Computed values

fluorinated α-Al2O3(0001), with 5.1 terminal F and 5.1 bridging F per nm², etch step *AlF2 + *O + HF(g) + H2O(g) → *AlF2-F + *O-H + H2O(g) (HF splitting its H-F bond over AlF2 and O, with H2O as the proton's relay), 1.37 nm² cell | rev-vdW-DF2//r²SCAN+rVV10 (remark: not checked against measurements) | energy of reaction for the most favourable site examined, with reactants and products at infinite separation -0.64 eV
α-cristobalite SiO2(101) slab with single (Q3) silanols at a coverage of 4.9 nm⁻², C atom (in a molecule with no bond to the surface; bonded to 3 C and Hf; one of 2 alike) of intact adsorbed Hf(MeCp)2Me(OMe), adsorbate coverage of 0.61 per nm² | r²SCAN ΔSCF on r²SCAN+rVV10 geometries (remark: not checked against measurements) | core-level C 1s binding-energy shift (relative to C bonded to 3 C and Hf in gaseous Hf(MeCp)2Me(OMe)) 0.13 eV